Calculations on monoclinic Y4GeAsS2 (P2/m, no. 10) with DFT-r2SCAN yield a formation enthalpy of -1.90 eV per atom.

With r2SCAN+U, we obtain for monoclinic barium lanthanum molybdenum oxide (Ba2LaMoO6) (P21/c, no. 14) a J_s of 0.073 T.

With r2SCAN+rVV10, we obtain for triclinic C18H12N2O4 (P-1, no. 2) an energy above the hull (EAH) of 294 meV atom⁻¹, an energy of cohesion of 5.34 eV per atom and a theoretical density of 1.47 g/cm^3.

With r2SCAN+rVV10, we obtain for trigonal actinium tin chloride (Ac2SnCl2) (P-3m1, no. 164) a Bader partial charge averaged over Ac sites of 1.88 e, a Bader partial charge averaged over Sn sites of -2.05 e and a Bader partial charge averaged over Cl sites of -0.85 e.

Calculations on Sr2Au3Zn4Bi (P-4m2) with DFT-r2SCAN yield an average volume per atom of 22.5 Å3/atom.

Calculations on Zr5Co2Ir (I4/mcm) with DFT-r2SCAN yield a formation enthalpy of -0.38 eV per atom.

With r2SCAN+rVV10, we obtain for triclinic C12H12Eu2O16 (P-1, no. 2) a hole mass m_h at 9 degrees from [10−1] of 8.9 m0, a hole mass m_h at 26 degrees from [1−11] of 23 m0 and an effective mass of holes at 20° to the ac-plane normal of 44 m0.

With DFT-r2SCAN, we obtain for Cu5As (Cmmm) a mean Bader basin volume V_Bader of Cu of 11.4 Å3 and a mean Bader basin volume V_Bader of As of 16.5 Å3.

With r2SCAN+rVV10, we obtain for orthorhombic calcium palladium antimonide (CaPdSb2) (Cmcm, no. 63) a N(E_F) including spin-orbit coupling of 0.35 per eV per atom.

With DFT-r2SCAN, we obtain for tetragonal calcium magnesium nitride (Ca8MgN4) (I4/m, no. 87) a worst-axis resistivity scaling figure of merit ρ_0 × λ of 580 ×10⁻¹⁶ Ω m² and a current spin polarization of -5 %.

Calculations on triclinic C14H11EuN2O11 (P-1, no. 2) with r2SCAN+rVV10 yield a mean Bader basin volume V_Bader of N of 12.7 Å3, a mean Bader basin volume V_Bader of H of 3.2 Å3, a mean Bader basin volume V_Bader of Eu of 14.6 Å3, a mean Bader basin volume V_Bader of C of 8.4 Å3 and a mean Bader basin volume V_Bader of O of 16.0 Å3.

With r2SCAN+rVV10 shifted to the HSE06 gap, we obtain for hexagonal ordered Rb2.5K0.5Bi (P-6m2, no. 187) a calculated absorption onset energy minus bandgap of 0.28 eV, a threshold energy for direct absorption of 10 per micrometer of 1.63 eV, an optical absorption coefficient for vertical transitions at a wavelength of 589 nm of 30 per μm and a limiting efficiency of a 0.5-micrometre-thick solar cell based on the direct absorption spectrum of 4.7 %.